Simulation summary

Q: What does HSE give for SrLu2S2H4 (I4/mmm)?
A: The heat of formation is -1.23 eV per atom.

Task: estimate the HSE result for Au2AgCu (Cmmm).
Answer: heat of formation -0.04 eV per atom

Q: What does MACE-MPA-0 (machine-learned potential) give for SnSi3 (C2/m)?
A: The heat of formation is 0.11 eV per atom.

Task: estimate the r²SCAN result for CdAu2Al (P4/mmm).
Answer: heat of formation -0.20 eV per atom